Simulation summary

formula	case	functional	remark	result
amorphous InGaZnO4 (cooled at 3 K/ps)	O atom (bonded to 2 Ga and 1 Zn at 1.86 to 1.98 Å), defect-free, quenched sample 4	r²SCAN	such values missed their lab check; a learned potential made the glass	¹⁷O quadrupole coupling C_Q (eQV_zz/h) 5.08 MHz; EFG tensor asymmetry 0.49
gas-phase dissociative electron attachment e⁻ + SiI(NMe2)2 → SiI(NMe2)⁻ + NMe2	-	PBE0-D3(BJ)//ωB97X-D3(BJ)	not checked against measurements	minimum energy thermochemically required for the reaction at 0 K 1.29 eV
gaseous Si(O)Me⁻	singlet, anion of: methyloxosilicon	ωB97X-D3(BJ)	-	Hirshfeld partial charge on silicon -0.10 e; Hirshfeld partial charge on oxygen -0.60 e; total Hirshfeld charge of the methyl group -0.30 e
transition state of the gas-phase abstraction Ir(acac)(cod) + H → Ir(cyclo[CH2CH2CHCHCH2CHCHCH])(acac) + H2	doublet path; acac: acetylacetonate, cod: 1,5-cyclooctadiene	ωB97X-D3(BJ)	-	magnitude of the imaginary vibrational frequency 1345 1/cm; sum of Hirshfeld charges on the atoms of the first reactant 0.04 e; net spin population on the first reactant fragment 0.53
O atom adsorbed on Ir(111) at an O precoverage of 5.0 nm⁻²	in-plane cell area 1.61 nm²	rev-vdW-DF2	this method missed its lab check on clean surfaces	ΔE_f [H2O(g)/H2(g) reference] 0.77 eV
pristine α-Al2O3(0001)	surface Al atom (bonded to 3 O, and to F of the adsorbate; 0.7 Å above the adsorbate-free surface's top heavy atom) beside reacted NF3 (split into NO (with O from the slab, with no bond to the surface) and 3 × F (on Al)), adsorbate coverage of 0.73 per nm²	HSE06 ΔSCF on r2SCAN+rVV10 geometries	its lab check passed, but had no case like this; other products may be lower	Al 2p3/2 core-level shift with respect to the substrate line 0.36 eV
free-standing (011) slab of polar orthorhombic (Pca21) Hf0.5Zr0.5O2 with 8 cation layers	polar axis c, Hf and Zr in alternate planes, at -3% biaxial strain, with 1 × (OH⁻ added on the positive face and H⁺ added on the negative face) per 35 Å² cell	one-shot HSE06 on r2SCAN+rVV10 orbitals and geometries	this method missed its lab check; sensitive to the arrangement of H; the k-mesh can miss a band edge	IP (bulk VBM, P⁺ surface) 7.89 eV; ionization energy (IE) from the bulk VBM at the face with negative polarization charge 6.99 eV
Si vacancy with added 2 H near the interface of SiO2 on 4H-SiC(11-20)	d = 2.3 Å into 4H-SiC from interface 1	HSE06	one site in one model; shallow levels aren't counted; a broken-symmetry spin state	stable charge state q at E_F = E_V (4H-SiC) 0.00 e; stable charge state at the CBM of 4H-SiC -2 e
SnCl4 + PH3 dissociation channel of the isolated SnCl4(PH3) molecule	-	PBE0-D3(BJ)//ωB97X-D3(BJ)	not checked against measurements	D_0 0.16 eV
reaction Ir(Me-amd)(CO)2(g) + SiH3CH3(g) → IrSi(s) + 3/2 CH3CHNCH3(g) + 1/2 CH2NH(g) + 2 CO(g) + 3/2 H2(g)	Me-amd: N,N'-dimethylacetamidinate	CCSD(T) with measured sublimation enthalpies and rev-vdW-DF2's formation energy of the solid	-	Δ_rH(298 K) 0.43 eV
amorphous In-Ga-Zn-O (In:Ga:Zn = 3:1:1)	O atom (bonded to 2 In and 2 Zn at 2.01 to 2.25 Å), quenched structure 4, no defects	r²SCAN	such values missed their lab check; a learned potential made the glass	¹⁷O quadrupole coupling C_Q (eQV_zz/h) 3.95 MHz; EFG tensor asymmetry 0.70
Si(001)-2x1:H	reaction SiH2(g) + H* → SiH3* (insertion in a surface bond) at a surface Ge atom next to Si, A = 2.36 nm² per surface cell	HSE06-D3(BJ)//r2SCAN+rVV10	not checked against measurements; a structure isn't fully relaxed	reaction energy with the separated reactants as the zero of energy, to the product -3.15 eV